[harmonic transition-state theory on RPBE//rev-vdW-DF2] conversion of the ring species cyclo[C(CH)CCCHCH(O)]* to cyclo[C(CH)CCCCH(O)]* with release of H* onto Ir(100): log10 of the forward rate coefficient in s⁻¹ at 200 °C = 3.4, log10 of the forward rate coefficient in s⁻¹ at 300 °C = 5.1, log10 of the forward rate coefficient in s⁻¹ at 400 °C = 6.3, log10 of the site-normalized backward rate constant in s⁻¹ at unit coverages, 300 °C = 8.3
[harmonic transition-state theory on r²SCAN+rVV10//rev-vdW-DF2] reaction Rh(Me-amd)(CO)2* + O* → Rh(Me-amd)(CO)* + CO2* on Rh(111), Me-amd: N,N'-dimethylacetamidinate (remark: the same calculation in rev-vdW-DF2 missed its lab check on barriers; a ligand is bound by another atom than usual; the saddle is only one stage's, and another may be higher; DFT didn't follow the whole path; the slab's lower magnetic state isn't used): log10(kf/s⁻¹) at 200 °C, per site at unit coverages = -5.1, log10(kf/s⁻¹) at 300 °C, per site at unit coverages = -1.8, log10(kf/s⁻¹) at 400 °C, per site at unit coverages = 0.6